With r²SCAN, we obtain for Y3Ga2Sn3 (space group Cmcm) a main component V_zz of the EFG tensor at Ga of 4.66 ×10²¹ V/m², an EFG asymmetry parameter η at the Ga site of 0.88, a modulus of the gallium nuclear quadrupole coupling e²Qq/h of 19.3 MHz and a highest Ga NQR frequency of 10.8 MHz.

Calculations on Zr3NiAu2Al3 (space group P-62m) with r²SCAN yield a main component V_zz of the EFG tensor at Zr of 6.08 ×10²¹ V/m², an EFG asymmetry parameter η at the Zr site of 0.98, a modulus of the zirconium nuclear quadrupole coupling e²Qq/h of 25.9 MHz, a highest Zr NQR frequency of 6.86 MHz, a main component V_zz of the EFG tensor at Ni of -1.87 ×10²¹ V/m² and an EFG asymmetry parameter η at the Ni site of 0.00.